VMo7Br16Cl8 [Cm, #8]
functional: r²SCAN+U+rVV10
remark: the magnetic order is undecided
maximum local moment m_max: 2.12 μ_B
magnetization: 0.06 T
ferromagnetic stabilization energy relative to the lowest competing magnetic order: -102 meV per magnetic atom

BaSrNiWO6 [F-43m, #216]
functional: r²SCAN+U
maximum local moment m_max: 1.72 μ_B
magnetization: 0.00 T
ferromagnetic stabilization energy relative to the lowest competing magnetic order: -13 meV per magnetic atom